Calculated properties

Cr4WMo (Pmma), (2,2) superlattice | r2SCAN meta-GGA | mean distance from Mo to its 16 nearest neighbours: 2.832 Å
Ni2Cr2WMo (Imm2), (1,1) superlattice | r2SCAN meta-GGA | mean distance from Mo to its 16 nearest neighbours: 2.800 Å